Calculated properties

CHC* → CH* + C* on Ir(111)
functional: harmonic transition-state theory on rev-vdW-DF2
remark: this method missed its lab check on barriers
log10 of the forward rate constant in s⁻¹ (200 °C): 5.1
log10 of the forward rate constant in s⁻¹ (300 °C): 6.4
log10 of the forward rate constant in s⁻¹ (400 °C): 7.3
log10 of the backward rate constant in s⁻¹ (300 °C, per site at unit coverages): 0.4

dissociation of adsorbed CH₃N(CH)CH₂ into adsorbed CH₃N(CH)CH and H on the Al/Ir-terminated IrAl(110) surface
functional: harmonic transition-state theory on optB88-vdW//rev-vdW-DF2
remark: the same calculation in rev-vdW-DF2 missed its lab check on barriers
log10 of the forward rate constant in s⁻¹ (200 °C): 3.8
log10 of the forward rate constant in s⁻¹ (300 °C): 5.4
log10 of the forward rate constant in s⁻¹ (400 °C): 6.5
log10 of the backward rate constant in s⁻¹ (300 °C, per site at unit coverages): 2.1

reaction Al(N(CH3)2)3* → Al(N(CH3)2)2* + N(CH3)2* on Al-terminated θ-CuAl2(001)
functional: harmonic transition-state theory on optB88-vdW//rev-vdW-DF2
remark: the same calculation in rev-vdW-DF2 missed its lab check on barriers
log10 of the forward rate constant in s⁻¹ (200 °C): 4.7
log10 of the forward rate constant in s⁻¹ (300 °C): 6.2
log10 of the forward rate constant in s⁻¹ (400 °C): 7.3
log10 of the backward rate constant in s⁻¹ (300 °C, per site at unit coverages): 6.6
log10 of the reaction probability per collision from the gas (300 °C): 0.0

reaction Ni(acac)2* + H* → Ni(acac)* + Hacac* on Al/Ni-terminated NiAl(110), Hacac: acetylacetone (enol), acac: acetylacetonate
functional: harmonic transition-state theory on rev-vdW-DF2
remark: this method missed its lab check on barriers; only an estimate, as no saddle converged
log10 of the forward rate constant in s⁻¹ (200 °C, per site at unit coverages): 2.8
log10 of the forward rate constant in s⁻¹ (300 °C, per site at unit coverages): 4.5
log10 of the forward rate constant in s⁻¹ (400 °C, per site at unit coverages): 5.7
log10 of the backward rate constant in s⁻¹ (300 °C, per site at unit coverages): 8.5

the reaction SiH3SiHSiH3* → SiH3SiH* + SiH3* on Si-terminated tetragonal MoSi2(112)
functional: harmonic transition-state theory on r2SCAN+rVV10//rev-vdW-DF2
remark: the same calculation in rev-vdW-DF2 missed its lab check on barriers; the saddle is mainly another motion than the bond's breaking
log10 of the forward rate constant in s⁻¹ (200 °C): 6.5
log10 of the forward rate constant in s⁻¹ (300 °C): 7.5
log10 of the forward rate constant in s⁻¹ (400 °C): 8.2
log10 of the backward rate constant in s⁻¹ (300 °C, per site at unit coverages): 2.3

CH₃NCH* dissociation to CH₃NC* + H* at the (111) surface of molybdenum
functional: harmonic transition-state theory on rev-vdW-DF2
remark: this method missed its lab check on barriers
log10 of the forward rate constant in s⁻¹ (200 °C): 10.4
log10 of the forward rate constant in s⁻¹ (300 °C): 10.8
log10 of the forward rate constant in s⁻¹ (400 °C): 11.1
log10 of the backward rate constant in s⁻¹ (300 °C, per site at unit coverages): 6.6

dissociation of adsorbed CH₃CH₂CH₂ into adsorbed CH₃CH₂CH and H on the Ni/Si-terminated NiSi(111) surface
functional: harmonic transition-state theory on rev-vdW-DF2
remark: this method missed its lab check on barriers; the barrier may be too low, as DFT didn't follow the whole path
log10 of the forward rate constant in s⁻¹ (200 °C): -0.2
log10 of the forward rate constant in s⁻¹ (300 °C): 2.1
log10 of the forward rate constant in s⁻¹ (400 °C): 3.7
log10 of the backward rate constant in s⁻¹ (300 °C, per site at unit coverages): 2.7

the reaction SiH3* → SiH2* + H* on Cu(111)
functional: harmonic transition-state theory on r2SCAN+rVV10//rev-vdW-DF2
remark: the same calculation in rev-vdW-DF2 missed its lab check on barriers
log10 of the forward rate constant in s⁻¹ (200 °C): 10.1
log10 of the forward rate constant in s⁻¹ (300 °C): 10.5
log10 of the forward rate constant in s⁻¹ (400 °C): 10.8
log10 of the backward rate constant in s⁻¹ (300 °C, per site at unit coverages): 10.6

the reaction Ru(C2H5)* → Ru(C2H4)* + H* on Ru(10-11)
functional: harmonic transition-state theory on r2SCAN+rVV10//rev-vdW-DF2
remark: the same calculation in rev-vdW-DF2 missed its lab check on barriers; the barrier may be too low, as DFT didn't follow the whole path
log10 of the forward rate constant in s⁻¹ (200 °C): 10.6
log10 of the forward rate constant in s⁻¹ (300 °C): 10.9
log10 of the forward rate constant in s⁻¹ (400 °C): 11.1
log10 of the backward rate constant in s⁻¹ (300 °C, per site at unit coverages): 7.0

the reaction CH2C(CH)OH* → CH2C(CH)O* + H* on Pt(111)
functional: harmonic transition-state theory on rev-vdW-DF2
remark: this method missed its lab check on barriers
log10 of the forward rate constant in s⁻¹ (200 °C): 5.8
log10 of the forward rate constant in s⁻¹ (300 °C): 7.1
log10 of the forward rate constant in s⁻¹ (400 °C): 8.0
log10 of the backward rate constant in s⁻¹ (300 °C, per site at unit coverages): 7.4

the reaction Al(CH2CHCH2)(CH3)* → Al(CH3)* + CH2CHCH2* on Al/Rh-terminated RhAl(110)
functional: harmonic transition-state theory on rev-vdW-DF2
remark: this method missed its lab check on barriers
log10 of the forward rate constant in s⁻¹ (200 °C): 11.4
log10 of the forward rate constant in s⁻¹ (300 °C): 11.6
log10 of the forward rate constant in s⁻¹ (400 °C): 11.8
log10 of the backward rate constant in s⁻¹ (300 °C, per site at unit coverages): 6.7

the reaction RhCl(CO)* → RhCl* + CO* on Rh(111) precovered with 7.9 O per nm², 1.01 nm² cell
functional: harmonic transition-state theory on RPBE//rev-vdW-DF2
remark: the layer rearranges into a higher form than its reference, and a lower one may exist; the barrier may be too high, as the path starts above the reactants' lowest state; the search may have missed a lower arrangement of the layer
log10 of the forward rate constant in s⁻¹ (200 °C): 2.0
log10 of the forward rate constant in s⁻¹ (300 °C): 3.9
log10 of the forward rate constant in s⁻¹ (400 °C): 5.2
log10 of the backward rate constant in s⁻¹ (300 °C, per site at unit coverages): 4.5

H₂O_ad + O_ad → 2 OH_ad on the mixed Co–Si termination of CoSi₂(110)
functional: harmonic transition-state theory on r2SCAN+rVV10//rev-vdW-DF2
remark: the same calculation in rev-vdW-DF2 missed its lab check on barriers
log10 of the forward rate constant in s⁻¹ (200 °C, per site at unit coverages): 10.8
log10 of the forward rate constant in s⁻¹ (300 °C, per site at unit coverages): 10.8
log10 of the forward rate constant in s⁻¹ (400 °C, per site at unit coverages): 10.9
log10 of the backward rate constant in s⁻¹ (300 °C, per site at unit coverages): 9.4

dissociation of adsorbed SiFI₃ into SiFI₂* and I* on Si-terminated C54 TiSi₂(111)
functional: harmonic transition-state theory on optB88-vdW//rev-vdW-DF2
remark: the same calculation in rev-vdW-DF2 missed its lab check on barriers
log10 of the forward rate constant in s⁻¹ (200 °C): 11.0
log10 of the forward rate constant in s⁻¹ (300 °C): 11.3
log10 of the forward rate constant in s⁻¹ (400 °C): 11.5
log10 of the backward rate constant in s⁻¹ (300 °C, per site at unit coverages): 1.2
log10 of the reaction probability per collision from the gas (300 °C): -0.2

the reaction SiH3Cl* → SiH2Cl* + H* on Si-terminated tetragonal WSi2(112)
functional: harmonic transition-state theory on r2SCAN+rVV10//rev-vdW-DF2
remark: the same calculation in rev-vdW-DF2 missed its lab check on barriers; the saddle is mainly another motion than the bond's breaking
log10 of the forward rate constant in s⁻¹ (200 °C): 8.6
log10 of the forward rate constant in s⁻¹ (300 °C): 9.1
log10 of the forward rate constant in s⁻¹ (400 °C): 9.4
log10 of the backward rate constant in s⁻¹ (300 °C, per site at unit coverages): -1.9
log10 of the reaction probability per collision from the gas (300 °C): -3.1

reaction WO₂(CH₃)Cl* + H* → WO₂Cl* + CH₄* on the W(110) surface
functional: harmonic transition-state theory on r2SCAN+rVV10//rev-vdW-DF2
remark: the same calculation in rev-vdW-DF2 missed its lab check on barriers; the saddle is only one stage's, and another may be higher; DFT didn't follow the whole path
log10 of the forward rate constant in s⁻¹ (200 °C, per site at unit coverages): -1.7
log10 of the forward rate constant in s⁻¹ (300 °C, per site at unit coverages): 0.8
log10 of the forward rate constant in s⁻¹ (400 °C, per site at unit coverages): 2.6
log10 of the backward rate constant in s⁻¹ (300 °C, per site at unit coverages): 2.8